compound & symmetry & system & method & result \\
\hline
orthorhombic Al13Mg3 & Amm2, #38 & - & GGA-PBEsol & density of electronic states g(E) within roughly 0.4 eV on either side of the Fermi level 0.360 states/eV per atom \\
trigonal Y2BaS3 (10-10) surface & P-3m1, #164 & slab thickness = 6.9 Å & GGA-PBEsol & density of electronic states g(E) within roughly 0.2 eV on either side of the Fermi level 0.825 states/eV per atom \\
Y3Sc2Sb3 & P63/mcm & La substituting for Y, 8.33% La & HSE & density of electronic states g(E) within roughly 0.4 eV on either side of the Fermi level 0.613 states/eV per atom \\
rhombohedral Al3InP2As2 (11-20) surface & R3m, #160 & slab thickness = 4.0 Å & HSE & calculated band gap 2.73 eV \\